[r²SCAN] ordered CuIn0.5Ga0.5Te2 (space group I-4): volume = 28.8 Å³/atom
[GGA-PBEsol] Zr2IrZn (space group Fm-3m): volume = 17.7 Å³/atom